PBEsol run on monoclinic Al6PAs5 (Cm) finished: directional harmonic mean hole mass ⟨1/m_h*⟩⁻¹ = 0.251 mₑ, Voigt–Reuss–Hill shear modulus = 40.59 GPa, E_Hill = 103.1 GPa, Voigt-Reuss-Hill Poisson ratio ν_VRH = 0.270, estimated Vickers hardness (empirical correlation) = 6.129 GPa
PBE+D4 run on rhombohedral Zn5S4Se (R3m) finished: directional harmonic mean hole mass ⟨1/m_h*⟩⁻¹ = 0.398 mₑ
r²SCAN run on Ru4GeSi3 (R3) (remark: doubtful: the gap is so narrow that the bands may be inverted) finished: directional harmonic mean hole mass ⟨1/m_h*⟩⁻¹ = 1.258 mₑ
PBEsol+U run on monoclinic Cu2InAlO4 (P2/m) (remark: doubtful) finished: directional harmonic mean hole mass ⟨1/m_h*⟩⁻¹ = 1.335 mₑ
RPBE run on monoclinic InAlN2 (Cm), uniaxial ε_[100] = +3%, ε_⊥ = 0 (remark: doubtful) finished: directional harmonic mean hole mass ⟨1/m_h*⟩⁻¹ = 0.393 mₑ
r²SCAN run on YSc4N5 (C2/m) finished: directional harmonic mean hole mass ⟨1/m_h*⟩⁻¹ = 0.356 mₑ
WC run on rhombohedral Al2PAs (R3m) finished: directional harmonic mean hole mass ⟨1/m_h*⟩⁻¹ = 0.270 mₑ
PBE run on trigonal Pb3S2Se (P31m) finished: directional harmonic mean hole mass ⟨1/m_h*⟩⁻¹ = 0.240 mₑ
PBE run on CSiO4 (P-6m2) (remark: doubtful) finished: directional harmonic mean hole mass ⟨1/m_h*⟩⁻¹ = 1.915 mₑ
PBE run on cubic LAO, +4.5% biaxial strain parallel to (111) (remark: doubtful) finished: directional harmonic mean hole mass ⟨1/m_h*⟩⁻¹ = 0.968 mₑ
r²SCAN run on tetragonal BaPbSn2O6 (P4/mmm), uniaxially strained by +1% along [001] (remark: doubtful) finished: directional harmonic mean hole mass ⟨1/m_h*⟩⁻¹ = 1.439 mₑ
PBE+D4 run on InAlSb2 (P-4m2) finished: directional harmonic mean hole mass ⟨1/m_h*⟩⁻¹ = 0.087 mₑ
rVV10 run on GeSb2S2Te2, 2D form, in-plane strain: -0.8%, biaxial finished: directional harmonic mean hole mass ⟨1/m_h*⟩⁻¹ = 2.221 mₑ, strain energy E_s = 0.978 meV atom⁻¹, average in-plane stress (tensile positive) = -0.951 N/m
mBJ run on tetragonal magnesium hafnate (MgHfO3) (P4mm) (remark: doubtful) finished: directional harmonic mean hole mass ⟨1/m_h*⟩⁻¹ = 2.268 mₑ
LDA run on InGa3O6 (R3), +3% biaxial strain in the (0001) plane, other dimensions held (remark: doubtful) finished: directional harmonic mean hole mass ⟨1/m_h*⟩⁻¹ = 1.737 mₑ, strain energy E_s = 28.75 meV atom⁻¹
PBEsol run on orthorhombic magnesium orthostannate (Mg2SnO4) (Pbam) finished: directional harmonic mean hole mass ⟨1/m_h*⟩⁻¹ = 1.570 mₑ